compound	system	functional	remark	result
Ir(111) with a quarter monolayer of O adsorbed at fcc hollows in a (2×2) pattern	Cl atom (bonded to Ir of the surface) of reacted WOCl4 (split into Cl3OW (on Ir and O) and Cl (on Ir)), coverage 0.98 per nm²	PBEsol ΔSCF on r²SCAN+rVV10 geometries	its lab check passed, but had no case like this; other products may be lower	Cl 2p3/2 core-level binding energy relative to EF (calibrated against one experimental peak) 197.04 eV
OH-terminated m-HfO2(-111) (terminal OH: 2.3 nm⁻², bridging OH: 2.3 nm⁻²)	Cl atom (bonded to Hf; accepting an H bond from O) of intact adsorbed HfCp2Cl2, coverage 0.76 per nm²	PBEsol ΔSCF on r²SCAN+rVV10 geometries	its lab check passed, but had no case like this	Cl 2p3/2 binding energy (referenced to the vacuum level of the adsorbate-free surface, calibrated to one measured line) 203.34 eV
p(2×2) asymmetric-dimer reconstruction of clean Si(100)	Cl atom (in Cl3W; bonded to W) of reacted WCl5 (split into Cl3W (on Si) and 2 × Cl (on Si)), coverage 0.85 per nm²	PBEsol ΔSCF on r²SCAN+rVV10 geometries	its lab check passed, but had no case like this; other products may be lower; less sure, as electrons probably drifted into a level that the hole pulls down	Cl 2p3/2 binding energy (referenced to the vacuum level of the adsorbate-free surface, calibrated to one measured line) 203.84 eV
Si0.5Ge0.5(100)-(2×1), with one Cl on each dimer atom	surface Cl atom (bonded to Al of the adsorbate; 2.2 Å above the adsorbate-free surface's top heavy atom) beside reacted AlEt3 (split into C4H10AlCl (with Cl from the slab, with no bond to the surface) and C2H5 (on Si)), coverage 0.82 per nm²	PBEsol ΔSCF on r²SCAN+rVV10 geometries	its lab check passed, but had no case like this; one random arrangement of the alloy; other products may be lower	Cl 2p3/2 binding energy (referenced to the vacuum level of the adsorbate-free surface, calibrated to one measured line) 203.64 eV
pristine Pt(111)	Cl atom (in Cl4Ta; bonded to Ta, and to Pt of the surface; one of 2 alike) of the adsorbed product of the step TaCl5 → TaCl4* + Cl*, coverage 0.94 per nm²	r²SCAN ΔSCF on r²SCAN+rVV10 geometries	its lab check passed, but had no case like this; the program warned about the relaxation's electronic state; the product may have lower forms	Cl 2p3/2 core-level binding energy relative to EF (calibrated against one experimental peak) 197.91 eV
hydroxyl-terminated beta-Ga2O3 (010) surface carrying 5.8 OH/nm² at terminal sites and 5.8 OH/nm² at bridging sites	Cl atom (in Cl5Si2; bonded to Si; accepting an H bond from O) of the adsorbed product of the step O-H* + Si2Cl6 → O-Si(SiCl3)Cl2* + HCl (SiCl3 = trichlorosilyl), coverage 0.73 per nm²	HSE06 ΔSCF on r²SCAN+rVV10 geometries	its lab check passed, but had no case like this; the product may have lower forms	Cl 2p3/2 binding energy (referenced to the vacuum level of the adsorbate-free surface, calibrated to one measured line) 203.35 eV
trimethylsilylated α-cristobalite SiO2(101) (2.4 OSiMe3/nm², 2.4 OH/nm²)	Cl atom (bonded to Nb; Cl-Nb 2.32 Å; one of 4 alike) of intact adsorbed NbCl5, coverage 0.61 per nm²	PBEsol ΔSCF on r²SCAN+rVV10 geometries	its lab check passed, but had no case like this; one of several forms of this termination	Cl 2p3/2 binding energy (referenced to the vacuum level of the adsorbate-free surface, calibrated to one measured line) 203.82 eV
pristine Co(0001)	Cl atom (bonded to 3 Co of the surface; one of 4 alike) of reacted SnCl4 (split into Sn (on Co) and 4 × Cl (on Co)), coverage 1.19 per nm²	r²SCAN ΔSCF on r²SCAN+rVV10 geometries	its lab check passed, but had no case like this; other products may be lower	Cl 2p3/2 core-level binding energy relative to EF (calibrated against one experimental peak) 198.66 eV